Computed values

Formula, Space group, System, Method, Remark, Result
alpha-quartz silica, P3_221, "As_Si-F_i associate, most stable geometry for each charge state", DFT-HSE06, the supercell may bias an open shell's anisotropy; a charge isn't stable at this strain; not checked against measurements, ε(+1/0) − E_VBM at +2% biaxial (001) strain -0.112 eV
the reaction CH2C(O)CHCCHC* → CCHCCHCO* + CH2* on Ir(111), -, -, r2SCAN+rVV10//rev-vdW-DF2, the same calculation in rev-vdW-DF2 missed its lab check, activation energy (E_a) relative to the adsorbed reactant state 1.37 eV
zinc oxide, -, "V_O-V_Zn associate, charge +2, spin 1, about Cs symmetry, nucleus: O with 4 Zn at 1.95 to 1.98 Å, 3.04 Å from the atom with the most spin, mean of 2 alike, the higher in isotropic coupling's size of 2 such", DFT-HSE06, -, N_p↑ − N_p↓ in the atom's PAW sphere 0.029 electrons
gas-phase reaction Ta(SiCl3)Cl4 → TaCl4 + SiCl3, -, -, a collision-limit estimate on r2SCAN-D4//PBE0-D3(BJ), not checked against measurements, upper limit of log10 k∞ (k∞ in s⁻¹) at 200 °C -0.1; upper limit of log10 k∞ (k∞ in s⁻¹) at 300 °C 3.3; upper limit of log10 k∞ (k∞ in s⁻¹) at 400 °C 5.7
amorphous InGaO_x (In/Ga = 3/1), -, "In atom (bonded to 6 O at 2.13 to 2.45 Å), melt-quench model no. 2, without defects", DFT-r2SCAN, "such values missed their lab check, which had only other elements; a learned potential made the glass", quadrupole coupling constant C_Q of ¹¹⁵In -108 MHz; electric field gradient asymmetry parameter 0.79
bixbyite In2O3, Ia-3, "Bi on In's site, in its lowest form at each charge", DFT-HSE06, the supercell may bias an open shell's anisotropy; not checked against measurements, "thermodynamic transition level ε(+1/0) relative to the valence band maximum at a hydrostatic volumetric strain of -1.5% 1.817 eV; thermodynamic transition level ε(+1/0) relative to the valence band maximum at a hydrostatic volumetric strain of +1.5% 1.712 eV; (+1/0) transition level above the valence band maximum under -2% biaxial (001) in-plane strain, for the lowest-energy orientation 1.786 eV; (+1/0) transition level above the valence band maximum under +2% biaxial (001) in-plane strain, for the lowest-energy orientation 1.650 eV; thermodynamic transition level (+1/0) relative to the valence band maximum, uniaxial stress along [110] giving -1% strain, energetically preferred orientation 1.751 eV; thermodynamic transition level (+1/0) relative to the valence band maximum, uniaxial stress along [110] giving +1% strain, energetically preferred orientation 1.731 eV"
pair of neutral Hf and Au atoms in vacuum, -, "lowest-energy state found, separate α and β spatial orbitals", scalar-relativistic r2SCAN, -, excess of α over β electrons at an interatomic distance of 0.45 Å 3; excess of α over β electrons at an interatomic distance of 0.5 Å 1; excess of α over β electrons at an interatomic distance of 0.6 Å 1; excess of α over β electrons at an interatomic distance of 0.7 Å 1; excess of α over β electrons at an interatomic distance of 0.8 Å 3; excess of α over β electrons at an interatomic distance of 0.9 Å 3
HfZrO4, Pc, "vacancy of O, on the O site with 2 Hf + 2 Zr neighbours at a mean 2.19 Å, net spin 0 μB at charge 0 and 1 μB at charge -1, in a metastable form at charge 0", DFT-HSE06, such values missed their lab check, "energy released on relaxing charge state 0 from the equilibrium geometry of charge state -1 to its own 0.85 eV; Huang-Rhys parameter for charge state 0, from the relaxed geometry of charge state -1 21; effective vibrational energy ħΩ of the charge 0 state along the 0/-1 configuration coordinate 31 meV; effective vibrational energy ħΩ of the charge -1 state along the 0/-1 configuration coordinate 30 meV"
β-silicon nitride, -, "vanadium at the silicon position, μ_tot(q = 0) = 1 μB, μ_tot(q = -1) = 2 μB", DFT-r2SCAN, "from an extrapolated curve; such barriers missed their lab check, and real ones can be far lower", "classical activation energy for hole capture at charge -1, from the CC diagram 1.05 eV"
unimolecular decomposition TiH3Cl⁻ → H⁻ + TiH2Cl in vacuum, -, -, ωB97M-V//ωB97X-D3(BJ), not checked against measurements, D(0 K) 3.55 eV
a single Ru adatom on Ru(0001) with Ti in a quarter of its top layer, -, -, DFT-PBEsol, not checked against measurements; the added element's arrangement is assumed, lowest hopping diffusion barrier 0.732 eV
"Hf0.5Zr0.5O2 in the tetragonal P42/nmc structure with Sr replacing 3.12% of the cations, charge-balanced by vacancies on 1.56% of the O sites", -, "epitaxially strained to the (111) plane of the polar phase at +3% biaxial strain, in its own lowest-energy orientation, single Zr16Hf15SrO63 SQS", r2SCAN+rVV10, "the tetragonal cell is distorted, and is tetragonal only on average", effective coordination number of oxygen 3.2; mean bond length at O sites 2.140 Å